Calculations on (CH3)2NNH2 adsorbed on Ir(111) precovered with 1.9 (Cp) per nm² (1.61 nm² cell) with optB88-vdW//rev-vdW-DF2 (remark: the same calculation in rev-vdW-DF2 missed its lab check on clean surfaces; the layer has a lower arrangement that the search missed; the clean surface's cell may differ in width) yield an adsorption energy relative to that on the clean surface (positive = destabilized) of 0.40 eV.